First-principles data

formula & symmetry & case & functional & remark & result \\
\hline
rhombohedral GaInZnO$_{4}$ & R3m & substitutional Sn on the Zn site, ordered cell, q = +2, no phonon-electron scattering, n$_{def}$ = 1e20 cm⁻³, isotropic average & r²SCAN + T-matrix and Boltzmann transport & this method missed its lab check on dopants that give free carriers; the defect's scattering is probably a little low; the real, disordered material conducts heat much less well & lattice thermal conductivity at 200 K 35.4 W/(m K); lattice thermal conductivity at 400 K 15.6 W/(m K); lattice thermal conductivity at 600 K 10.1 W/(m K) \\
HfO$_{2}$/Si(001) interface & - & Si dangling bond (backed by two Si and one O) (charge -1; 0.3 Å into the Si from the interface; nearest its centre are Si at 0.0 Å, O at 1.7 Å and Si at 2.4 Å) in a stack & PBEsol on HSE06 geometries & atoms' shifts narrowly missed their lab check; one small model of the interface & initial-state Si 2p binding-energy shift caused by the defect (one atom 0.0 Å from the defect's centre) -0.83 eV; initial-state O 1s binding-energy shift caused by the defect (one atom 1.7 Å from the defect's centre) -0.53 eV; initial-state Si 2p binding-energy shift caused by the defect (mean over 2 atoms 2.4 Å from the defect's centre) -0.38 eV; initial-state O 1s binding-energy shift caused by the defect (one atom 3.2 Å from the defect's centre) -0.13 eV; initial-state Si 2p binding-energy shift caused by the defect (one atom 3.3 Å from the defect's centre) -0.31 eV; initial-state O 1s binding-energy shift caused by the defect (one atom 3.6 Å from the defect's centre) -0.10 eV \\
H/Si(100)-(2×1) with H-Si-Si-H dimers & - & etch step (*Si)2(*SiH)SiCl + HF(g) → (*Si)2SiClF + *SiH2 (HF breaking the Si-Si dimer bond), cell area 1.18 nm² & r²SCAN+rVV10 & - & Si-F distance at the transition state (a bond that the reaction forms) 2.01 Å; Si-H distance at the transition state (a bond that the reaction forms) 1.92 Å; F-H distance at the transition state (a bond that the reaction breaks) 1.06 Å; Si-Si distance at the transition state (a bond that the reaction breaks) 2.94 Å; lower bound on the transition state's imaginary frequency 503 cm-1 \\
orthorhombic TlNa$_{2}$ & C222$_{1}$ & at the r2SCAN equilibrium geometry, lattice constants ordered a < c < b & r²SCAN+SOC + Boltzmann transport with a constant relaxation time & the same calculation in r2SCAN missed its lab check on Hall coefficients for a constant mean free path; its Fermi surface is small, so slight doping could change this greatly & ordinary weak-field Hall coefficient at 295 K (negative if electron-like) (field along a) -44.7 ×10⁻¹⁰ m³/C; ordinary weak-field Hall coefficient at 295 K (negative if electron-like) (field along b) -128 ×10⁻¹⁰ m³/C; ordinary weak-field Hall coefficient at 295 K (negative if electron-like) (field along c) -145 ×10⁻¹⁰ m³/C; ordinary weak-field Hall coefficient at 295 K (negative if electron-like) (averaged over directions) -106 ×10⁻¹⁰ m³/C \\
amorphous HfO$_{2}$ film surface with an areal OH density of 6.7/nm² & - & reaction O-H* + HfCp(NMe2)3 → O-Hf(C5H5)(NMe2)2* + HNMe2 (HfCp(NMe2)3 = (cyclopentadienyl)tris(dimethylamido)hafnium) at a full inhibitor layer of (dimethylamino)trimethylsilane (bound by SiMe3(NMe2) + H* → SiC3H9* + C2H7N; 2.5 per nm²), A = 1.19 nm², P = 10 Pa & transition-state theory on optB88-vdW//r²SCAN+rVV10 & not checked against measurements; a surface atom is drawn up, over an unknown barrier; an unconfirmed saddle; one patch of a glass that a learned potential made; with estimated vibrations & Arrhenius activation energy of the reaction from the adsorbed state (250 °C) 1.99 eV; log10 of the rate constant of the reaction from the adsorbed state in s⁻¹ (250 °C) -11.1; log10 of the reverse rate constant in s⁻¹ (250 °C) 6.1; log10 of the reaction probability per collision (250 °C) -20.3 \\
unstrained Si$_{0.25}$Ge$_{0.75}$(001) with an overlayer of SiO$_{2}$ & - & model's 3 Si atoms bonded to three O and one Ge in the Si0.25Ge0.75 in a stack & PBEsol on HSE06 geometries & atoms' shifts narrowly missed their lab check; one small model of the interface; the alloy is an ordered stand-in; the frozen core made Si's shifts 12% too large in test molecules & mean initial-state Si 2p binding-energy shift (relative to the mean line inside the Si0.25Ge0.75) 1.10 eV; lowest initial-state Si 2p binding-energy shift (relative to the mean line inside the Si0.25Ge0.75) 0.89 eV; highest initial-state Si 2p binding-energy shift (relative to the mean line inside the Si0.25Ge0.75) 1.28 eV \\
monoclinic CuHf$_{4}$Si$_{4}$ & C2/m & r2SCAN-relaxed structure, b < c < a & PBEsol + Boltzmann transport with a constant relaxation time & the same calculation in r2SCAN missed its lab check on Hall coefficients for a constant mean free path & ordinary weak-field Hall coefficient at 295 K (negative if electron-like) (averaged over directions) 7.91 ×10⁻¹⁰ m³/C \\
extra K atom in organosilicate glass (SiCOH) with CH$_{2}$ as a quarter of its bridges & - & q = +1, cell-to-cell mean & RPA on r²SCAN's orbitals & not checked against measurements; the glass is a bond-switching model; from 1 of 3 cells & change from r2SCAN in the barrier to migrate 10 Å from its lowest site -0.02 eV \\
aqueous Ge-O scission with H$_{2}$O$_{2}$ as the etching species (no O-O cleavage, GeCl(OH)$_{2}$-OGeH$_{3}$ cluster for GeO$_{2}$) & - & with 3 extra explicit water molecules and 1 M etchant, via an associative route & ωB97M-V/SMD//B3LYP-D4 & this method missed its lab check & electronic energy of the reactant complex relative to the separated reactants -47.2 kJ/mol; electronic energy of the first transition state relative to the separated reactants (Ge-O forms and H transfer) -19.6 kJ/mol; electronic energy of the first intermediate relative to the separated reactants (adduct) -28.4 kJ/mol; electronic energy of the second transition state relative to the separated reactants (H transfer) -18.6 kJ/mol; electronic energy of the second intermediate relative to the separated reactants (adduct) -33.8 kJ/mol; electronic energy of the third transition state relative to the separated reactants (Ge-O breaks) -8.4 kJ/mol \\
gaseous MnCp & - & name: (cyclopentadienyl)manganese & binary-encounter-Bethe (BEB) theory on Hartree-Fock orbitals with an ωB97M-V threshold & not checked against measurements; Hartree-Fock's electronic state may differ from DFT's & electron-impact ionization rate coefficient (Maxwellian electrons, kT = 2 eV) 1.4e-15 m³/s; electron-impact ionization rate coefficient (Maxwellian electrons, kT = 3 eV) 7e-15 m³/s; electron-impact ionization rate coefficient (Maxwellian electrons, kT = 5 eV) 3.1e-14 m³/s; electron-impact ionization rate coefficient (Maxwellian electrons, kT = 10 eV) 1.2e-13 m³/s \\
gaseous RuOBr2 & - & name: dibromooxoruthenium & ωB97M-V//ωB97X-D3(BJ) & a ground state's spin is unsure & ground-state spin multiplicity 1 \\
cubic V & Im$\bar{3}$m & O interstitial, energetically preferred site, O with 6 neighboring V & r2SCAN meta-GGA & run without spin, though r2SCAN would give the crystal moments & vibrational energy ħω of O in the fixed host (lowest of three modes) 54 meV; vibrational energy ħω of O in the fixed host (middle of three modes) 54 meV; vibrational energy ħω of O in the fixed host (highest of three modes) 84 meV \\